Simulation summary

| Compound | Symmetry | Case | Method | Remark | Result |
|---|---|---|---|---|---|
| gas-phase dissociative electron attachment e⁻ + As(NH2)(NHtBu)2 → As(NH2)(NHtBu)⁻ + NHtBu | - | - | ωB97M-V//ωB97X-D3(BJ) | not checked against measurements | thermochemical threshold energy at 0 K 2.02 eV |
| alpha-aluminum oxide | R-3c, No. 167 | complex formed by a hafnium substitutional on aluminum and interstitial hydrogen, charge +1, spin 1/2, about C1 symmetry, nucleus: Al with 6 O at 1.89 to 1.93 Å and 1 H at 1.93 Å, 1.93 Å from the atom with the most spin | r²SCAN on HSE06 geometries | this charge is never the stable one | quadrupole coupling eQVzz/h of ²⁷Al 0.58 MHz; net spin on the atom (in its Voronoi cell) -0.004 electrons |
| amorphous multicomponent oxide with In, Ga and Zn cations in a mole ratio of 3:1:1 | - | O atom (bonded to 2 In and 1 Ga at 1.83 to 2.19 Å), quenched structure 5, no defects | HSE06 on r²SCAN geometries | such values missed their lab check; a learned potential made the glass | quadrupole coupling C_Q of ¹⁷O 5.12 MHz |
| Si(100)-2×1 with the dangling bond of every dimer atom saturated by one Cl | - | etch step Cl2(g) → Cl (held as an anion, near the surface but with no covalent bond to it) + Cl (on the site's own Si and its neighbour Ge), with the surface's Si-Ge parted (the first reaction of Cl2 near the Si-Ge back bond of (*Ge)2(*GeCl)SiCl; Ge in place of three of the site's Si neighbours), computational cell spanning 1.18 nm² in the surface plane | HSE06-D3(BJ)//r²SCAN+rVV10 | r2SCAN+rVV10 missed its lab check on barriers; another bond may react more easily | activation barrier (from the adsorbed state) 0.77 eV; transition-state energy (relative to the separated reactants) 0.56 eV; reverse barrier 0.47 eV; overall barrier (largest rise from any state to a later one) 0.77 eV |
| ordered ZnSe0.25S0.75 | P-43m, No. 215 | carbon substitutional on sulfur, alloy with ordered site occupancies | DD-RSH-CAM | - | transition level above valence band (+3/+2) 0.64 eV; transition level below conduction band (+3/+2) 3.07 eV; transition level above valence band (+2/0) 0.69 eV; transition level below conduction band (+2/0) 3.01 eV; transition level above valence band (0/-1) 1.49 eV; transition level below conduction band (0/-1) 2.22 eV |
| glassy In2O3 | - | O atom (bonded to 3 In at 2.07 to 2.11 Å) (the lower in coupling of 2 such), quenched structure 7, no defects | HSE06 on r²SCAN geometries | such values missed their lab check; a learned potential made the glass | quadrupole coupling C_Q of ¹⁷O 5.06 MHz |
| near-interface V_C for SiO2 on polar-face 4H-SiC (model 3) | - | 0.7 Å into the 4H-SiC from interface 2, the C face, (000-1), of 4H-SiC against SiO2, at a site bonded to 4 Si, Fermi level at the VBM of 4H-SiC, against graphite | HISS | one site in one model; the defect moves or rebonds away from this site; not converged with the cell's size; not checked against measurements | formation energy (charge +2) -0.34 eV |
| reactant complex of the gas-phase ligand exchange NbH3Cp2 + AlH3 → NbH4Cp + AlH2Cp | - | singlet spin state | PBE0-D3(BJ)//ωB97X-D3(BJ) | not checked against measurements | enthalpy at 298 K relative to the separated reactants -95.4 kJ/mol |
| clean anatase TiO2(101) | - | surface Ti atom (bonded to 5 O, and to N of the adsorbate; 0.7 Å below the adsorbate-free surface's top heavy atom; one of 2 alike) beside intact adsorbed SiH(NMe2)3, adsorption density 0.86 nm⁻² | r²SCAN on r²SCAN+rVV10 geometries | at best metastable, as a reacted form is lower; less sure, as electrons probably drifted into a level that the hole pulls down | Bader charge of Ti (with the core hole, counting its charge) 2.07 e |
| reactant complex (RC) for the ligand-exchange reaction Rh(CH3)Cl2 + Al(CH3)3 → Rh(CH3)2Cl + Al(CH3)2Cl in the gas phase | - | 2S+1 = 3 | ωB97X-D3(BJ) | - | Rh-Cl distance (bond that the reaction breaks) 2.24 Å; Rh-Cl Mayer bond order (bond that the reaction breaks) 1.04; Al-C distance (bond that the reaction breaks) 2.10 Å; Al-C Mayer bond order (bond that the reaction breaks) 0.58; Rh-C distance (bond that the reaction forms) 2.31 Å; Rh-C Mayer bond order (bond that the reaction forms) 0.56 |
| amorphous multicomponent oxide with In, Ga and Zn cations in a mole ratio of 1:1:4 | - | O atom (bonded to 1 In, 1 Ga and 1 Zn at 1.81 to 2.20 Å), quenched structure 5, no defects | HSE06 on r²SCAN geometries | such values missed their lab check; a learned potential made the glass | quadrupole coupling C_Q of ¹⁷O 4.28 MHz |
| Langmuir–Hinshelwood step H2* + I* → HI* + H* on Hf/N-terminated HfN(100) | - | - | optB88-vdW//rev-vdW-DF2 | the same calculation in rev-vdW-DF2 missed its lab check; freeing the products takes more than this barrier; the path's real top is probably higher; only an estimate, as no saddle converged; a reactant or product has no intact minimum | activation barrier from the separately adsorbed reactants 1.96 eV |
| monoclinic hafnia | P21/c, No. 14 | complex formed by a barium substitutional on hafnium and a tungsten substitutional on hafnium, charge -1, spin 1/2, about C1 symmetry, nucleus: W with 6 O at 1.76 to 2.11 Å, part of the defect and with the most spin | HSE06 | transition-metal guests' couplings missed their lab check; much of the isotropic part may be the PAW potential's error; the PAW potential made test molecules' isotropic parts too large; the orbital term is left out, and may be large; the isotropic part lacks core polarization; in a test radical the isotropic part was over 25% off the all-electron value | isotropic ¹⁸³W hyperfine coupling a -180 MHz |
| the gas-phase dissociation InCl2(hmds) → InCl2 + hmds | - | hmds: bis(trimethylsilyl)amido | B2GP-PLYP-D3(BJ)//ωB97X-D3(BJ) | not checked against measurements | bond dissociation energy at 0 K 3.49 eV |
| one Pb atom on free-standing monolayer 1T-HfSe2 with one Se vacancy in the upper face | - | where it lands from below | r²SCAN+rVV10 | - | Bader charge of Pb 0.73 e; shortest Pb-Se distance 2.80 Å; shortest Pb-Hf distance 3.13 Å |
| α-cristobalite SiO2(101) with 4.9 single silanols per nm² | - | reaction O-SiMe(NMe2)2* + H2O → O-SiMe(NMe2)(OH)* + HNMe2 (co-reactant's ligand exchange; following O-H* + SiMe(NMe2)3 → O-SiMe(NMe2)2* + HNMe2; the grafted Si is bonded to one O of the surface), 1.63 nm² cell | rev-vdW-DF2//r²SCAN+rVV10 | not checked against measurements | adsorption energy before reaction (negative if bound) -0.70 eV; reaction energy (from the separated reactants to the separated products) -0.11 eV; reaction energy (from the separated reactants to the separated products, at the best site found) -0.53 eV |